First-principles data

| Crystal | Symmetry | Case | Method | Remark | Result |
|---|---|---|---|---|---|
| Cd3Hg2S5 | R3m | - | PBEsol | without LO-TO splitting | highest zone-center phonon frequency 292 cm⁻¹ |
| Pb4CdSTe4 | #166 | +0.8% biaxial strain in the (0001) plane | PET-OMAD-S (machine-learned potential) | - | energy relative to the unstrained cell 0.446 meV/atom; mean in-plane stress, positive in tension 0.333 GPa |